First-principles data

PET-OMat-S (machine-learned potential) run on In2Cu2Pd in R-3m (remark: without LO-TO splitting) finished: highest phonon wavenumber at q = 0 (without LO–TO splitting) = 169 cm⁻¹
MACE-MPA-0 (machine-learned potential) run on Cd6S3Se2Te in R3m (remark: without LO-TO splitting) finished: highest phonon wavenumber at q = 0 (without LO–TO splitting) = 263 cm⁻¹
rigid-ion Morse (force field) run on TiCa4SiO8 in Cmmm (remark: without LO-TO splitting) finished: highest phonon wavenumber at q = 0 (without LO–TO splitting) = 959 cm⁻¹
DFT (PBEsol) run on Sc2PSbO8 in Cmmm (remark: without LO-TO splitting) finished: highest phonon wavenumber at q = 0 (without LO–TO splitting) = 807 cm⁻¹
SevenNet-0 (machine-learned potential) run on Pt6PdRuGe4 in Pm (remark: without LO-TO splitting) finished: highest phonon wavenumber at q = 0 (without LO–TO splitting) = 219 cm⁻¹
DFT (r2SCAN) run on CdIn2SrCl6 in R3 (remark: without LO-TO splitting) finished: highest phonon wavenumber at q = 0 (without LO–TO splitting) = 263 cm⁻¹
DFT (PBEsol) run on RhCuZrMg in P-42m (remark: without LO-TO splitting) finished: highest phonon wavenumber at q = 0 (without LO–TO splitting) = 296 cm⁻¹
rVV10 run on C22H8NiO6S12 in P21/c, at 3 gigapascals (remark: doubtful: the cell isn't fully relaxed; without LO-TO splitting) finished: highest phonon wavenumber at q = 0 (without LO–TO splitting) = 3171 cm⁻¹
PET-OMAD-S (machine-learned potential) run on PbNb2C in P63/mmc (remark: without LO-TO splitting) finished: highest phonon wavenumber at q = 0 (without LO–TO splitting) = 625 cm⁻¹
MACE-MPA-0 (machine-learned potential) run on Ag2TlO4 in I41/a (remark: without LO-TO splitting) finished: highest phonon wavenumber at q = 0 (without LO–TO splitting) = 501 cm⁻¹
SevenNet-l3i5+D3(BJ) (machine-learned potential) run on Sn3SiO8 in C222 (remark: without LO-TO splitting) finished: highest phonon wavenumber at q = 0 (without LO–TO splitting) = 834 cm⁻¹
SevenNet-l3i5 (machine-learned potential) run on Ag4SeF2 in P2/m (remark: without LO-TO splitting) finished: highest phonon wavenumber at q = 0 (without LO–TO splitting) = 270 cm⁻¹
PET-OMat-S (machine-learned potential) run on NbLi7 in Fm-3m (remark: without LO-TO splitting) finished: highest phonon wavenumber at q = 0 (without LO–TO splitting) = 363 cm⁻¹
hybrid DFT (HSE06) run on MoV2Ti in Immm (remark: without LO-TO splitting) finished: highest phonon wavenumber at q = 0 (without LO–TO splitting) = 294 cm⁻¹
MACE-MPA-0 (machine-learned potential) run on GaAu4Ba2Ge3 in P-4m2 (remark: without LO-TO splitting) finished: highest phonon wavenumber at q = 0 (without LO–TO splitting) = 154 cm⁻¹
PET-OMat-S (machine-learned potential) run on HgZn2SeTe2 in P3m1 (remark: without LO-TO splitting) finished: highest phonon wavenumber at q = 0 (without LO–TO splitting) = 181 cm⁻¹
PET-OMAD-S (machine-learned potential) run on Nb2Li2Se3S in P3m1 (remark: without LO-TO splitting) finished: highest phonon wavenumber at q = 0 (without LO–TO splitting) = 364 cm⁻¹
DFT (PBEsol) run on AlGa2Ni4Lu in R-3m (remark: without LO-TO splitting) finished: highest phonon wavenumber at q = 0 (without LO–TO splitting) = 405 cm⁻¹
DFT (LDA) run on Mg2Pb in Fm-3m (remark: without LO-TO splitting) finished: highest phonon wavenumber at q = 0 (without LO–TO splitting) = 205 cm⁻¹
DFT (PBEsol) run on Ni7W in P-6m2 (remark: without LO-TO splitting) finished: highest phonon wavenumber at q = 0 (without LO–TO splitting) = 301 cm⁻¹
PET-OMAD-S (machine-learned potential) run on BiPbIn in Cm (remark: without LO-TO splitting) finished: highest phonon wavenumber at q = 0 (without LO–TO splitting) = 98 cm⁻¹
DFT (r2SCAN) run on GeC in P3m1 (remark: without LO-TO splitting) finished: highest phonon wavenumber at q = 0 (without LO–TO splitting) = 784 cm⁻¹
DFT (r2SCAN) run on Pb3SeTe2 in P-3m1 (remark: without LO-TO splitting) finished: highest phonon wavenumber at q = 0 (without LO–TO splitting) = 131 cm⁻¹
PET-OMAD-S (machine-learned potential) run on Al4Pd3AgBa2 in P-4m2 (remark: without LO-TO splitting) finished: highest phonon wavenumber at q = 0 (without LO–TO splitting) = 279 cm⁻¹